When interstitial Pd in wurtzite CdS (P63mc) is calculated with G0W0 from r2SCAN + r2SCAN+rVV10 relaxation energies (remark: a lower state may be missing; less sure for a partly filled d or f shell; not converged with the cell's size; not checked against measurements), the (+1/0) level relative to the valence band maximum is 1.05 eV.
When interstitial H at the Σ3 (111)[1-10] symmetric tilt grain boundary in diamond-cubic Si (charge state q = +1, one solute per 1.16 nm² of boundary) is calculated with DFT-r2SCAN (remark: not checked against measurements; no finite-size charge correction), the minimum segregation energy over all sites, relative to an interstitial site in bulk Si (negative if bound) is -0.08 eV.
We ran RPBE on rescaled r2SCAN geometries on a free-standing 0.22 nm thick (110) film of Os2Al3 (I4/mmm) (1 atomic layer) (remark: this method missed its lab check on elements' work functions) and found that its workfunction ϕ is 4.73 eV.
When Fe on Ga's site next to Ge on Ga's site in beta-Ga2O3 (C2/m) (charge 0, spin 2, on the Ga site with 4 O at a mean 1.84 Å and the Ga site with 6 O at a mean 2.00 Å, about C1 symmetry, nucleus: O with 2 Ga at 1.81 Å and 1 Fe at 2.00 Å, 2.0 Å from the atom with the most spin) is calculated with PBEsol on HSE06 geometries, the isotropic ¹⁷O hyperfine constant A_iso is -15.5 MHz, the anisotropic ¹⁷O hyperfine coupling constant b (A∥ = a + 2b) is -1.21 MHz, the ¹⁷O quadrupole coupling constant is 5.68 MHz and the N↑ − N↓ in the atom's Voronoi cell is 0.092 electrons.